Q: What does PBEsol ΔSCF on r²SCAN+rVV10 geometries give for a surface In atom (bonded to 5 O, and to Br of the adsorbate; 0.9 Å below the adsorbate-free surface's top heavy atom; one of 2 alike) beside reacted HBr (split into Br (on In) and H (on O)) on bare bixbyite In2O3(111) (coverage 0.56 per nm²) (remark: its lab check passed, but had no case like this; other products may be lower)?
A: The In 3d5/2 binding energy shift relative to the substrate peak is 0.24 eV.

Q: What does r²SCAN ΔSCF on r²SCAN+rVV10 geometries give for an In atom (in C2H6In; bonded to 2 C, and to 2 O of the surface) of the adsorbed product of the step O-H* + InMe3 → O-InMe2* + CH4 on α-quartz SiO₂(0001) with a geminal silanol surface concentration of 9.7 × 10¹⁴ cm⁻² (θ = 0.70 nm⁻²) (remark: not checked against measurements; the product may have lower forms)?
A: The In 3d5/2 core-level shift vs. In bonded to 3 C in gas-phase TMIn is 0.03 eV, the ΔBE_initial(In 3d5/2) vs. In bonded to 3 C in gaseous InMe3 is 0.71 eV and the final-state (screening) contribution to the In 3d5/2 core-level shift relative to In bonded to 3 C in gaseous InMe3 is -0.68 eV.

Q: What does r²SCAN ΔSCF on r²SCAN+rVV10 geometries give for a surface In atom (bonded to 3 As, and to O of the adsorbate; 0.6 Å below the adsorbate-free surface's top heavy atom; one of 2 alike) beside the adsorbed product of the step MoO2Cl2 → MoO2Cl* + Cl* on bare InAs(110) (coverage 0.64 per nm²) (remark: its lab check passed, but had no case like this; the product may have lower forms)?
A: The In 3d5/2 binding energy shift relative to the substrate peak is 0.09 eV, the In 3d5/2 core-level shift excluding final-state screening, relative to the same line of the substrate is -0.12 eV and the final-state relaxation term in BE(In 3d5/2) − BE(substrate In 3d5/2) is 0.21 eV.

Q: What does r²SCAN ΔSCF on r²SCAN+rVV10 geometries give for an In atom (bonded to 3 Cl, and to Ru of the surface) of intact adsorbed InCl3 on Ru(0001), with a full layer of H in fcc hollows (coverage 0.99 per nm²) (remark: not checked against measurements)?
A: The shift in In 3d5/2 core ionisation energy (binding energy plus adsorbate-free surface work function) relative to indium attached to 3 Cl in InCl₃ gas is -4.18 eV, the indium 3d5/2 chemical shift (initial-state part, relative to indium bonded to 3 Cl in InCl₃ vapour, after adding the work function of the surface without adsorbates) is -1.64 eV and the final-state (FS) term of the In 3d5/2 CLS (ref. In bound to 3 Cl in InCl₃ gas, adsorbate-free surface WF added) is -2.54 eV.

Task: estimate the r²SCAN ΔSCF on r²SCAN+rVV10 geometries result for an In atom (in C2H6In; bonded to 2 C, and to 2 O of the surface) of the adsorbed product of the step O-H* + InMe3 → O-InMe2* + CH4 on GaAs(110), with one OH on each top Ga and one H on each top As (coverage 0.74 per nm²) (remark: not checked against measurements; the surface is metastable, as it has a lower form; the product may have lower forms).
Answer: In 3d5/2 core-level shift vs. In bonded to 3 C in gas-phase TMIn -1.65 eV, ΔBE_initial(In 3d5/2) vs. In bonded to 3 C in gaseous InMe3 -0.24 eV and final-state (screening) contribution to the In 3d5/2 core-level shift relative to In bonded to 3 C in gaseous InMe3 -1.41 eV

Q: What does HSE06 ΔSCF on r²SCAN+rVV10 geometries give for an In atom (bonded to 3 C, and to O of the surface) of intact adsorbed (3-dimethylaminopropyl)dimethylindium on a-InGaZnO₄ (6.9 OH/nm²) (θ = 0.86 nm⁻²) (remark: not checked against measurements; one small patch, and a learned potential made the glass; the surface is metastable, as it has a lower form; partly dissociated, with a bond stretched by over 18%; a bond of the surface opens)?
A: The core-level In 3d5/2 binding-energy shift (relative to In bonded to 3 C and N in gaseous InMe2(dmp)) is -0.58 eV.